First-principles data

HCOOH on the methylcyclopentadienyl-modified Ru(0001) slab (initial MeCp surface density 1.9 per nm²), 1.59 nm² surface supercell; optB88-vdW//rev-vdW-DF2 (remark: the same calculation in rev-vdW-DF2 missed its lab check on clean surfaces); surface binding energy of the adsorbate, Eb (negative if bound) -0.86 eV